Computed values

CuAgAuZn (I4̄m2, #119) by r2SCAN meta-GGA => NN Ag–Zn separation 2.71 Å, NN Cu–Ag separation 2.71 Å, NN Cu–Au separation 2.71 Å
Na₂Sn₃Br₈ (C2/m, #12) by r2SCAN+rVV10 => NN Sn–Br separation 2.86 Å, NN Na–Br separation 2.88 Å